Computed values

## IIn in P6_3/mmc, fixed LaI cell
DFT-PBEsol results
c13: 25.01 GPa
c33: 80.09 GPa
c44: 21.47 GPa
Hill-averaged Poisson ratio: 0.306
longitudinal wave velocity of the polycrystalline aggregate: 2.749 km s⁻¹
aggregate shear-wave velocity V_S: 1.452 km s⁻¹